Computed values

B on Si's site with added H near the interface of pseudomorphic Si0.75Ge0.25 on Si(001), distance from interface 1 into the Si: 0.7 Å by HSE06 (remark: one site in one model; not checked against measurements) -> binding energy (positive if bound) relative to interstitial H 6.8 Å into the Si (Fermi level at the VBM of Si0.75Ge0.25) 0.88 eV, binding energy (positive if bound) relative to interstitial H 6.8 Å into the Si (Fermi level at mid-gap of Si0.75Ge0.25) 0.88 eV, binding energy (positive if bound) relative to interstitial H 6.8 Å into the Si (Fermi level at the CBM of Si0.75Ge0.25) 0.09 eV
a Si vacancy with added H near the interface of pseudomorphic Si0.5Ge0.5 on Si(001), 3.4 Å into the Si from interface 1 by r²SCAN (remark: one site in one model; not checked against measurements) -> binding energy (positive if bound) relative to interstitial H 6.8 Å into the Si (Fermi level at the VBM of Si0.5Ge0.5) 2.32 eV, binding energy (positive if bound) relative to interstitial H 6.8 Å into the Si (Fermi level at mid-gap of Si0.5Ge0.5) 2.12 eV, binding energy (positive if bound) relative to interstitial H 6.8 Å into the Si (Fermi level at the CBM of Si0.5Ge0.5) 1.71 eV